Simulation summary

GGA-PBE gives palladium zinc tin germanide (Pd3Zn3SnGe) (Pm, #6) (biaxially strained by +1.2% in the (001) plane) a calculated electronic band gap of 0.00 eV. rVV10 gives ZnCdO2 (P4/mmm) a calculated electronic band gap of 0.00 eV. PBE+D3(BJ) gives GaSe (P-6m2) (+2.4% uniaxial strain along [11-20], other dimensions held) a mean distance to the closest neighbouring atom of 2.465 Å, a shortest Se nearest-neighbour distance of 2.481 Å and a longest Se bond length in the first coordination shell of 2.496 Å. r²SCAN gives sodium platinum carbide (Na2PtC2) (P-3m1, #164) (remark: doubtful) a harmonic mean of the directional hole effective masses of 0.517 m0. HSE03 gives Sn2GeSiO8 (Cmm2) a calculated minimum direct band gap of 2.728 eV. SevenNet-l3i5 (machine-learned potential) predicts that AlB2-type HfB2 (P6/mmm) has an elastic stiffness constant C44 of 150.6 GPa, a Poisson's ratio (Hill) of 0.245, an isotropic aggregate VP of 6.473 km/s, an aggregate shear-wave velocity VS of 3.763 km/s and a Debye temperature ΘD from the average sound velocity of 577.6 K. In the lab, HfB2 (P6/mmm) shows a Poisson's ratio of 0.12 (298 K) and a Debye temperature of 499 K (calorimetric, low temperature, acoustic modes only convention, low-temperature heat capacity). PET-OMat-S (machine-learned potential) predicts that ordered Hg0.5Zn0.5Te (P3m1, #156) (+1.5% uniaxial deformation along [0001], cell otherwise fixed) (remark: without LO-TO splitting) has an ω_max(Γ) of 155 cm-1. GGA-PBEsol predicts that In7Te10 (R32) (-1.2% biaxial strain in the (11-20) plane) has an energy difference ΔE with respect to the unstrained lattice of 1.270 meV atom⁻¹ and a mean in-plane normal stress in the tension-positive convention of -0.489 GPa. GGA-PBEsol gives Li2NbOsO6 (R3) (-2.4% biaxial strain in the (0001) plane, other dimensions held) a net magnetic moment μ of 0.12 μ_B/atom. LDA+U predicts that H2Sb2TiO6 (P-3m1, #164) (fixed H2Sb2ZrO6 cell) has an electron effective mass m* of 0.53 m0. HSE06@PBE predicts that AgAlSeTe (Cc, #9) has a calculated minimum direct band gap of 1.908 eV. GGA-PBE gives Ga2CS (P3m1, #156) (remark: doubtful) an elastic stiffness constant C33 of 124.7 GPa and a Poisson's ratio (Hill) of 0.240. GGA-PBE predicts that ordered Ba0.5Sr0.5HfO3 (Fm-3m, #225) has a mean atomic volume of 14.6 Å³/atom. GGA-PBE gives PdCoSe2 (R-3m) (-2.4% biaxial strain in the (0001) plane) an average DOS within approximately ±0.2 eV of the Fermi level of 0.834 states/eV per atom, a Fermi velocity averaged over the Fermi surface of 2.577 10⁵ m/s, an energy difference ΔE with respect to the unstrained lattice of 7.468 meV atom⁻¹ and a mean in-plane normal stress in the tension-positive convention of -2.745 GPa. GGA-PBE predicts that ordered SnSe0.5Te0.5 (R-3m, #166) (uniaxial strain ε = +1.5% along [1-100]) has an avg. transverse strain εT of -0.450 %. rigid-ion Morse (force field) predicts that Ba2SrZr3O9 (Amm2) (remark: doubtful) has a G_Hill of 102.5 GPa, an isotropic Young's modulus in the Voigt–Reuss–Hill (VRH) scheme of 258.7 GPa, a Poisson's ratio (Hill) of 0.261, an isotropic aggregate VP of 7.337 km/s, an aggregate shear-wave velocity VS of 4.170 km/s and a Debye temperature ΘD from the average sound velocity of 564.2 K. GFN1-xTB (tight binding) gives ordered Ga0.75Al0.25P0.75Sb0.25 (P3m1, #156) a G_Hill of 27.26 GPa, an isotropic Young's modulus in the Voigt–Reuss–Hill (VRH) scheme of 72.21 GPa, an elastic stiffness constant C11 of 103.5 GPa, an elastic stiffness constant C12 of 60.36 GPa, an elastic stiffness constant C13 of 36.32 GPa and an elastic stiffness constant C33 of 144.1 GPa. GGA-PBE predicts that intermetallic Y2CuGa8 (P4/mmm, #123) has a ΔHf of -0.40 eV per atom. GGA-PBEsol predicts that AgCrSeTe (R3m, #160) (+3% equibiaxial strain in (0001), other strain components zero) (remark: doubtful) has an energy difference ΔE with respect to the unstrained lattice of 15.16 meV atom⁻¹. GGA-PBEsol predicts that β-silicon nitride (at a pressure of 20 GPa) has a static relative permittivity of 8.2. In the lab, Si3N4 (β, P63/m) at ambient pressure shows a static permittivity of 7.9 (ceramic, 298 K). r2SCAN+SOC predicts that Ta3CB2 (Amm2, #38) has an average DOS within approximately ±0.4 eV of the Fermi level of 0.356 states/eV per atom. rSCAN gives Heusler Ni2MnSn (Fm-3m) (-0.8% biaxial strain in the (111) plane) an average DOS within approximately ±0.2 eV of the Fermi level of 0.498 states/eV per atom, a Fermi velocity averaged over the Fermi surface of 5.703 10⁵ m/s, a DOS spin polarization near EF of -22.76 % and a largest local spin magnetic moment μ_spin of 3.814 Bohr magnetons. PET-OMAD-S (machine-learned potential) predicts that a sheet of WS2 (remark: without LO-TO splitting) has an ω_max(Γ) of 429 cm-1. GGA-PBEsol predicts that ordered ZnS0.5Se0.5 (P3m1, #156) (biaxially strained by +0.75% in the (0001) plane) has a calculated electronic band gap of 1.47 eV. GGA-PBEsol predicts that ordered Ba0.75Sr0.25CoO3 (Pm, #6) (ferromagnetic (001) sheets with alternating magnetization) has a mean atomic volume of 12.6 Å³/atom. GGA-PBEsol predicts that Li2Nb4O11 (C2/m) has a mean atomic volume of 13.7 Å³/atom. r²SCAN predicts that Li5NCl2 (R-3m) (+0.75% uniaxial strain along [1-100]) has a mean atomic volume of 13.6 Å³/atom. PET-OMAD-S (machine-learned potential) predicts that Ti3Al3C5 (P63/mmc) has a G_Hill of 147.0 GPa, an isotropic Young's modulus in the Voigt–Reuss–Hill (VRH) scheme of 355.8 GPa, an elastic stiffness constant C11 of 412.7 GPa, an elastic stiffness constant C12 of 154.8 GPa, an elastic stiffness constant C13 of 91.79 GPa and an elastic stiffness constant C33 of 357.1 GPa. LDA gives CdAl2Se4 (cadmium aluminum selenide) (Fd-3m, #227) a harmonic mean of the directional hole effective masses of 0.565 m0. LDA gives CsK2 (P63/mmc) (-3% biaxial strain in the (0001) plane, other dimensions held) an average DOS within approximately ±0.4 eV of the Fermi level of 0.821 states/eV per atom and a mean in-plane normal stress in the tension-positive convention of -0.323 GPa. PBE+D4 gives In2AlPSb2 (P3m1, #156) an elastic stiffness constant C44 of 21.17 GPa. Stillinger-Weber (force field) predicts that ordered Hg0.8Zn0.2S (R3m, #160) has a mean atomic volume of 23.9 Å³/atom.